Simulation summary

Crystal; Space group; Case; Theory; Calculated band gap [eV]
Ba2CdAsBi; Cmc21; (100) surface, 9.4 Å film; r²SCAN; 0.64